Calculated properties

According to hybrid DFT (HSE06), Zr2WTi2C5 in R-3m, No. 166 (R-3m ordering, 0% unlike pairs) has a density of states within about 0.4 eV of the Fermi level of 0.174 states/eV per atom.
At the LAK level, TiZrCN in R3m, No. 160 (uniaxial strain ∥ [1-100]: -2.4%) shows a calculated band gap of 0.0 eV.